Computed values

[B3PW91] Ge7Si [P-4m2, No. 115], at 6 GPa: computed band gap = 1.3 eV
[r²SCAN+D3(BJ)] C2H7N3O2 [P-1, No. 2], +1.2% isotropic strain within the (010) plane: E_strained − E_unstrained = 0.187 meV per atom, average in-plane normal stress (+ tensile, − compressive) = 0.354 GPa
[PBEsol] Ta2Nb3 [I4/mmm] (remark: without LO-TO splitting): highest Γ-point phonon frequency = 202 cm⁻¹
[HSE06] BMg2Pd6 [Fm-3m, No. 225] (remark: doubtful: it includes the strain energy of another functional's geometry): formation energy from the elements = -0.8 eV/atom
[MN15-L] tetragonal C2Y, +3.6% [100]/[001] shear strain: DOS near EF (about ±0.2 eV) = 0.246 states/eV per atom, average vF = 9.600 10⁵ m/s
[rVV10] NiSbSe4 [C2/m, No. 12], at 0.5 GPa: mean atomic volume = 23 Å³ per atom
[r2SCAN] O6PtY2Zn [C2/m, No. 12] (remark: doubtful): average electron effective mass = 1.67 m0
[PBEsol+DMFT] CaCl5Ti [C2/c, No. 15]: largest long-lived d-shell local moment in the paramagnetic state = 1.000 μB, largest instantaneous d-shell magnetic moment = 1.395 μB
[PET-OMat-S (machine-learned potential)] In3MnRu2 [P4/mmm, No. 123]: mean atomic volume = 17 Å³ per atom
[PBEsol] AgPb2PdPt4 [I4/mmm, No. 139]: formation energy from the elements = -0.1 eV/atom
[mBEEF] Bi4Rb4TiZr [I222, No. 23]: mean atomic volume = 45 Å³ per atom
[PBEsol] Rb3RuH6 [Fm-3m], at 3 GPa: optical reflectance for 589 nm light = 11.62 %, refractive index n (λ = 589 nm) = 2.035, imaginary refractive index (589 nm) = 0.011, refractive index n (λ = 193 nm) = 1.428, imaginary refractive index (193 nm) = 1.039
[r2SCAN] BaBrO6Rh [P312, No. 149]: theoretical density = 5.270 g/cm³, cell parameter a = 5.112 Å, lattice constant c = 5.794 Å, ⟨d⟩ from the Ba site to its 6 NNs = 2.647 Å
[HSE06] CSi5Sn4 [R3m, No. 160], at 6 GPa: DOS near EF (about ±0.2 eV) = 0.026 states/eV per atom
[HSE06] Cs2LiNF6 [Fm-3m], at 6 GPa: computed band gap = 4.1 eV
[PBEsol] Sn6S5 [C2/m]: mean atomic volume = 24 Å³ per atom
[r2SCAN] GaNNb3 [Cmcm, No. 63], -1.6% isotropic strain within the (001) plane: distance from niobium to the furthest atom in its first coordination sphere = 2.181 Å, out-of-plane strain normal to (001) = 1.240 %
[PBEsol] D019 SnTi3 [P6_3/mmc, No. 194], uniaxial strain ∥ [0001]: -0.75%: E_strained − E_unstrained = 0.857 meV per atom, uniaxial stress σ (positive in tension) = -1.500 GPa
[PBEsol] Al2Fe7 [P-3m1, No. 164]: cell parameter a = 4.010 Å, lattice constant c = 7.333 Å, theoretical density = 7.235 g/cm³, average nearest-neighbor distance = 2.394 Å
[SevenNet-0 (machine-learned potential)] CaPdPO6 [P312] (remark: without LO-TO splitting): highest Γ-point phonon frequency = 691 cm⁻¹
[HSE06] MnPt3Ni4 [P4/mmm], +1% biaxial strain in the (001) plane, other dimensions held (remark: not the ground state): computed band gap = 0.0 eV
[HSE06] paraelectric Al2BaO4, (0001) in-plane biaxial strain of +2.4%, no out-of-plane cell relaxation: computed direct band gap = 5.523 eV, E_strained − E_unstrained = 10.19 meV per atom, average in-plane normal stress (+ tensile, − compressive) = 4.629 GPa; vs measured: unstrained Al2BaO4 (P63): band gap 5.8 eV (approximate)
[HSE06] AgAuNiPd3 [P-6m2, No. 187] (remark: doubtful: it includes the strain energy of another functional's geometry): formation energy from the elements = 0.0 eV/atom
[LDA] HfV [Pm-3m, No. 221], ↑↑↓↓ spin order: DOS near EF (about ±0.4 eV) = 1.663 states/eV per atom, maximum spin magnetic moment on a single atom = 1.224 μB
[MACE-MPA-0 (machine-learned potential)] AlIrSrZr [F-43m, No. 216]: lowest q = 0 optical phonon frequency ν_opt (minus sign if imaginary) = 90.59 cm⁻¹
[PBEsol] BaSi2 [P4_332, No. 212], (001) in-plane biaxial strain of +2.4%, no out-of-plane cell relaxation: E_strained − E_unstrained = 11.06 meV per atom, average in-plane normal stress (+ tensile, − compressive) = 2.812 GPa
[HSE12s] Pu2O2S [P-3m1], +0.8% uniaxial strain along [0001]: computed band gap = 1.4 eV
[PBEsol] As2La2Pd [P6_3/mmc, No. 194], +3% isotropic strain within the (0001) plane: DOS near EF (about ±0.2 eV) = 0.126 states/eV per atom, E_strained − E_unstrained = 22.28 meV per atom, average in-plane normal stress (+ tensile, − compressive) = 4.774 GPa
[PET-OMat-S (machine-learned potential)] B2Ir3U [P6/mmm, No. 191], +1.5% axial strain along [0001] at fixed cross-section: lowest q = 0 optical phonon frequency ν_opt (minus sign if imaginary) = 57.80 cm⁻¹
[MEAM (force field)] Fe7Al [I4/mmm], +2.4% biaxial strain in the (001) plane: mean atomic volume = 12 Å³ per atom
[PET-OMAD-S (machine-learned potential)] NbO6Ta3 [P-1, No. 2], uniaxial strain ∥ [100]: +2.4%: mean atomic volume = 14 Å³ per atom
[PBEsol] Al6As6GaIn3Sb4 [C2, No. 5], uniaxial strain ∥ [100]: +1%: directionally averaged hole effective mass (harmonic mean) = 0.121 m0, E_strained − E_unstrained = 0.475 meV per atom, uniaxial stress σ (positive in tension) = 0.584 GPa